Relaxed structures from a DFT study of B on Mg's site next to Sc on Mg's site in MgO (Fm-3m)

They can include metastable forms, forms that only their symmetry keeps from distorting, and reference structures, such as a clean host or a free molecule. Many lattices were held, and may come from another functional. Learned potentials proposed many of the starting structures, and made any amorphous part.

A supercell with the defect (1 B, 78 Mg, 80 O and 1 Sc atoms), relaxed in r2SCAN:
160
Lattice="4.2038 8.4076 -8.4076 8.4076 8.4076 4.2038 8.4076 -8.4076 4.2038" pbc="T T T"
Mg 4.22 6.365 -6.369
O 8.411 4.198 -6.3
O 6.311 6.289 -6.284
Mg 6.28 8.4 -6.309
O 8.473 8.407 -6.263
Mg 8.424 10.497 -6.296
O 8.408 2.082 -4.211
Mg 10.419 2.203 -4.189
Mg 4.195 4.205 -4.209
O 6.302 4.189 -4.201
Mg 8.386 4.222 -4.211
O 10.497 4.227 -4.206
Mg 12.598 4.241 -4.19
O 4.199 6.293 -4.194
Mg 6.292 6.304 -4.212
O 8.407 6.298 -4.209
Mg 10.508 6.314 -4.205
O 6.316 8.411 -4.196
Mg 8.411 8.405 -4.216
O 10.53 8.405 -4.199
O 8.41 10.521 -4.21
Mg 10.514 10.507 -4.207
O 10.507 12.596 -4.212
O 12.449 2.118 -4.11
O 8.46 0.011 -2.152
O 8.405 8.406 -2.156
Mg 6.311 0.001 -2.104
Mg 10.599 0.03 -2.081
O 2.04 2.1 -2.06
Mg 4.203 2.078 -2.086
O 6.315 2.095 -2.103
Mg 8.41 2.102 -2.091
O 10.495 2.121 -2.078
O 14.704 2.112 -2.091
O 4.186 4.183 -2.095
Mg 6.298 4.195 -2.105
O 8.406 4.188 -2.12
Mg 10.507 4.219 -2.082
O 12.61 4.207 -2.093
Mg 14.714 4.208 -2.091
O 16.815 4.208 -2.099
O 6.294 6.292 -2.119
Mg 8.402 6.282 -2.129
O 10.511 6.305 -2.109
Mg 12.607 6.314 -2.088
O 14.72 6.312 -2.093
Mg 10.521 8.406 -2.121
O 12.616 8.406 -2.098
Mg 14.699 8.408 -2.103
O 16.851 8.416 -2.078
Mg 8.411 10.532 -2.137
O 10.511 10.509 -2.116
Mg 12.61 10.503 -2.096
O 14.717 10.497 -2.095
Mg 10.531 12.616 -2.116
O 12.613 12.587 -2.086
Mg 14.704 12.605 -2.098
O 12.629 0.035 -1.967
Mg 12.602 2.092 -2.011
Mg 8.396 8.387 -0.164
O 8.397 6.261 -0.061
O 19.377 8.607 -0.051
Mg 6.331 -2.114 -0.009
O 8.429 -2.1 -0.013
Mg 10.528 -2.099 -0.007
Mg 4.325 -0.019 0.027
O 6.357 -0.003 -0.005
Mg 8.432 0 -0.005
O 10.504 0.004 0.016
Mg 12.617 -0.005 0.032
O 4.232 2.118 0.011
Mg 6.321 2.111 0.004
O 8.409 2.097 -0.003
Mg 10.504 2.112 0.02
O 12.609 2.132 0.034
Mg 14.719 2.107 0.003
Mg 4.205 4.196 0.005
O 6.303 4.203 -0.005
Mg 8.407 4.201 -0.009
O 10.508 4.217 0.012
Mg 12.604 4.225 0.019
O 14.724 4.227 -0.002
Mg 16.836 4.22 -0.008
Mg 6.308 6.302 -0.026
Mg 10.485 6.33 0.007
O 12.598 6.314 0.015
Mg 14.702 6.312 0.003
Mg 19.036 6.298 -0.013
O 16.875 6.365 -0.011
O 10.494 8.415 -0.035
Mg 12.568 8.407 0.037
O 14.696 8.41 -0.002
Mg 16.719 8.42 -0.011
Mg 10.503 10.492 -0.025
O 12.594 10.504 0.017
Mg 14.69 10.514 0.002
O 10.504 12.606 0
O 2.421 -0.059 0.133
Mg 2.132 2.063 0.077
O 8.272 8.342 1.72
Mg 6.299 -4.186 2.084
O 8.401 -4.219 2.107
Mg 10.501 -4.206 2.111
Mg 4.211 -2.092 2.098
O 6.329 -2.106 2.099
Mg 8.417 -2.101 2.098
O 10.506 -2.113 2.11
Mg 12.606 -2.115 2.099
Mg 6.333 -0.002 2.118
O 8.42 -0.005 2.107
Mg 10.51 -0.002 2.104
O 12.596 -0.002 2.094
Mg 14.695 -0.002 2.069
O 6.319 2.098 2.101
Mg 8.411 2.098 2.099
O 10.508 2.102 2.108
Mg 12.606 2.116 2.101
O 14.711 2.119 2.082
Mg 6.307 4.192 2.1
O 8.402 4.179 2.078
Mg 10.5 4.206 2.115
O 12.608 4.225 2.105
Mg 14.717 4.224 2.09
O 16.831 4.231 2.077
O 6.296 6.311 2.102
Mg 8.352 6.273 2.108
O 10.469 6.313 2.137
Mg 12.6 6.334 2.126
O 14.737 6.32 2.09
Mg 16.852 6.326 2.078
O 18.943 6.343 2.07
O 12.634 8.414 2.118
Sc 10.169 8.426 2.424
B 8.19 -7.737 4.036
O 14.661 0.002 4.121
O 16.81 2.133 4.14
O 10.484 -4.233 4.216
O 8.415 -2.103 4.208
Mg 10.513 -2.106 4.21
O 12.604 -2.11 4.204
Mg 8.416 -0.001 4.207
O 10.519 -0.004 4.212
Mg 12.608 -0.003 4.182
O 8.416 2.09 4.204
Mg 10.516 2.1 4.204
O 12.612 2.101 4.196
Mg 14.701 2.107 4.156
Mg 8.421 4.165 4.206
O 10.534 4.177 4.212
Mg 12.617 4.209 4.2
O 14.729 4.204 4.189
Mg 16.825 4.219 4.169
O 8.436 6.143 4.187
O 12.664 6.269 4.211
Mg 10.489 6.285 4.27
Mg 14.736 0.006 6.217
Mg 16.75 2.125 6.177
Mg 12.629 -2.1 6.308
Mg 12.61 2.108 6.285
O 14.707 2.121 6.281
